DFT results

cubic CdTe, $\mathrm{V_{Te}}$-$\mathrm{Na_{Cd}}$ pair, charge +1, atom: Cd with 3 Te at 2.76 Å, 3.6 Å from the defect; HSE06 ΔSCF on r²SCAN geometries (remark: such values missed their lab check, which had only other elements); Cd 3d BE shift vs. pristine crystal: 0.80 eV